When Rb<sub>2</sub>TiTeO<sub>6</sub> (Fm-3m) is calculated with DFT-r2SCAN, the atomic volume is 12.5 Å³ per atom.
When Mg8Sn8Sb15N (C2) is calculated with HSEsol, the atomic volume is 31.7 Å³ per atom.